Simulation summary

one adsorbed In atom on an Cu(110) substrate was studied in transition-state theory on PBEsol with r²SCAN+rVV10's prefactor (remark: the same calculation in r2SCAN+rVV10 missed its lab check on barriers), where its hop frequency per pathway in the second easiest direction at 25 °C equals 1.5 s⁻¹, its hop frequency per pathway in the second easiest direction at 100 °C equals 430 s⁻¹, its hop frequency per pathway in the second easiest direction at 250 °C equals 280000 s⁻¹ and its hop frequency per pathway in the second easiest direction at 400 °C equals 1e+07 s⁻¹.
Within rev-vdW-DF2, a 2-atom Rh nanocluster on the CH<sub>3</sub>-capped Si(111) surface, one CH<sub>3</sub> per top Si atom (lowest-energy structure found, unreacted with the surface) (remark: the same calculation in r2SCAN+rVV10 missed its lab check; may include a change of the surface itself; an atom lies within the surface; the lowest form lies wholly beneath the top layer) is found to have an E<sub>b</sub>/n relative to isolated adatoms (positive = attractive) of 0.35 eV, an energy to remove one atom from the cluster as an isolated adatom of 0.69 eV, an E<sub>form</sub> per atom (vs. bulk metal) of 0.86 eV and a cohesive energy per atom of the adsorbed cluster, including its bonding to the surface, vs. free atoms (positive = bound) of 5.26 eV.
the reaction of the OH⁻ anion with GeH<sub>2</sub>(OH)–SeGeH<sub>3</sub> (model compound for GeSe) that cleaves the Ge–Se linkage in water (microsolvated by 3 additional H2O, c(etchant) = 1 mol/L, direct path without an adduct) was studied in LC-ωPBE-D3(BJ)/SMD//B3LYP-D4 (remark: this method missed its lab check), where its Gibbs free energy of association of the separated reactants into the reactant complex at 25 °C equals 6.9 kJ/mol, its ΔG‡ relative to separated reactants (Ge-O forming, Ge-Se breaking, H transfer, 25 °C) equals 46.5 kJ/mol and its ΔG(separated reactants → product complex) at 25 °C equals -14.6 kJ/mol.
Sn<sub>In</sub>-Be<sub>In</sub> in ZB InP (charge 0, Cs symmetry, local vibrational mode: the 3rd highest of 6) was studied in HSE06 at r²SCAN's lattice, where its harmonic wavenumber for a supercell of 64 lattice sites with single-k-point sampling equals 409 1/cm.
Within DFT-PBEsol, the anatase polymorph of TiO<sub>2</sub> doped substitutionally with 1 La (for Ti) and interstitially with 1 Li per 16 formula units (lowest-energy configuration found, zero stress, space group P1) (remark: not checked against measurements) is found to have a calculated band-gap energy of 2.06 eV.
A Zn atom (bonded to 4 O; 3.47 Å from the defect) at an O vacancy holding one H (charge +1; as H on metal; the missing O was bonded to 2 Ga and 2 Zn; nearest metals Ga at 1.8 Å, Ga at 1.9 Å, Zn at 2.5 Å, Zn at 2.7 Å and Zn at 3.3 Å) in amorphous indium gallium zinc oxide with an atomic ratio of In:Ga:Zn = 1:1:4 was studied in DFT (r2SCAN) (remark: not checked against measurements; a learned potential made the glass; includes a lasting rearrangement of the glass; without the cell's charged background, about 0.2 eV higher per unit of positive charge; with the core hole its sign may differ), where its Zn 1s binding energy shift in the initial-state approximation, relative to the Zn mean in the pristine film equals 0.11 eV and its initial-state Zn 1s core-level binding energy shift relative to the same atom in the defect-free structure equals -0.02 eV.
Within r²SCAN+rVV10//rev-vdW-DF2, CH<sub>3</sub>CH<sub>2</sub>OH(ads) → CH<sub>2</sub>CH<sub>2</sub>OH(ads) + H(ads) on Mo(110) at an I precoverage of 5.3 nm⁻² (1.12 nm² of surface per periodic cell) (remark: the same calculation in rev-vdW-DF2 missed its lab check on clean surfaces' barriers; the barrier may be too high, as the path starts above the reactants' lowest state) is found to have a transition-state energy relative to the separately adsorbed products of 1.08 eV, a saddle-point energy with respect to the gaseous reactant of 0.23 eV and a ΔE<sub>TS</sub> relative to the clean surface (gas-phase reference for both) of 0.68 eV.
Within CCSD(T) with measured sublimation enthalpies, the overall reaction WCl<sub>5</sub>(g) + (5/2) HCHO(g) = W(s) + (5/2) CO(g) + 5 HCl(g) is found to have a change in enthalpy on reaction, ΔH, at 298 K of -0.17 eV.
diffusion of the pair of substitutional S and a vacancy on Al sites along the (101)[010] symmetric tilt grain boundary in θ-CuAl2 was studied in RPBE (remark: not checked against measurements; a lower structure of the clean boundary exists), where its energy of the defect at the boundary minus that of the same defect in bulk CuAl<sub>2</sub> equals -0.50 eV.
Ta<sub>Hf</sub>-Mg<sub>Hf</sub> in ZrHfO<sub>4</sub> (space group Pc) (polar orthorhombic phase, Hf and Zr in alternate (001) planes, charge 0, spin 1/2, about C1 symmetry, nucleus: O with 2 Zr at 2.05 to 2.13 Å and 1 Hf at 2.15 Å, 2.8 Å from the atom with the most spin) was studied in r²SCAN on HSE06 geometries (remark: in a test radical the isotropic part was over 25% off the all-electron value), where its ¹⁷O isotropic hyperfine coupling constant equals -5.96 MHz and its uniaxial hyperfine constant b of the oxygen-17 nucleus (A∥ = a + 2b) equals -4.57 MHz.
Within transition-state theory with Eckart tunneling on PBE0-D3(BJ)//ωB97X-D3(BJ), the gas-phase reaction Hf(CH3O)(MeCp)2(CH3) + cyclo[CH2SiH2CH2SiH2] → Hf(CH2SiH2CH2SiH2OCH3)(MeCp)2(CH3) (second reactant: a molecular model of a carbosilane ring of two Si; surface modeled: a low-k organosilicate) (remark: not checked against measurements; part of the path wasn't followed, so the barrier may be higher) is found to have a log10 of the bimolecular rate constant in cm³/(molecule·s) at 100 °C (high-pressure limit) of -28.6, a log10 of the bimolecular rate constant in cm³/(molecule·s) at 200 °C (high-pressure limit) of -26.3, a log10 of the bimolecular rate constant in cm³/(molecule·s) at 300 °C (high-pressure limit) of -24.7 and a log10 of the bimolecular rate constant in cm³/(molecule·s) at 400 °C (high-pressure limit) of -23.6.
Within DFT (r2SCAN), Ir migration by the interstitial mechanism in NbN (space group P-6m2) is found to have a Q<sub>B</sub>(Ir, TS) from Bader charge analysis of -0.67 e, a transition-state iridium magnetic moment of 0 Bohr magnetons, a transition-state relaxation volume of 25.6 Å³, a minimum Ir-N distance at the transition state of 1.98 angstrom and a minimum Ir-Nb distance at the transition state of 2.24 angstrom.
Within optB88-vdW//rev-vdW-DF2, Al(CH<sub>3</sub>)<sub>2</sub>Cl* → Al(CH<sub>3</sub>)<sub>2</sub>* + Cl* on Al/Rh-terminated RhAl(110) with 3.0 preadsorbed CH<sub>2</sub>CHCH<sub>2</sub> per nm² (1.01 nm² of surface per periodic cell) (remark: the same calculation in rev-vdW-DF2 missed its lab check on clean surfaces' barriers) is found to have a reaction barrier measured from the adsorbed reactant of 0.67 eV, a saddle-point energy with respect to the gaseous reactant of -0.86 eV and a ΔE<sub>TS</sub> relative to the clean surface (gas-phase reference for both) of 0.59 eV.
Within r²SCAN ΔSCF on r²SCAN+rVV10 geometries, a Xe atom (no bond to the surface) of reacted XeF2 (split into Xe (with no bond to the surface) and 2 × F (on La)) on hexagonal La<sub>2</sub>O<sub>3</sub>(0001) hydroxylated to 10.0 OH groups/nm² (surface concentration Γ = 0.83 nm⁻²) (remark: its lab check passed, but had no case like this; one of several forms of this termination; the surface is metastable, as it has a lower form; other products may be lower; a little less sure, as it converged slowly) is found to have a Xe 3d5/2 binding energy (referenced to the vacuum level of the adsorbate-free surface, calibrated to one measured line) of 674.68 eV.
manganese at the symmetric [1-10] tilt boundary Σ3 (112) of fcc iridium (solute in place of Ir, solute density per area 2.76 nm⁻²) was studied in LDA + Landauer transport (remark: the same calculation in r2SCAN missed its lab check on pure metals' clean boundaries; what a magnetic solute adds depends strongly on the functional; may not be converged), where its spin-up areal resistance equals 1.18 fΩ m² and its spin-down areal resistance equals 1.35 fΩ m².
an extra Ni atom on the S side of free-standing Janus monolayer WSSe in the 2H phase was studied in dielectric-dependent range-separated hybrid r²SCAN, where its stable charge state at midgap Fermi level equals 0.00 e, its stable charge state, max. equals 1 e and its stable charge state, min. equals 0.00 e.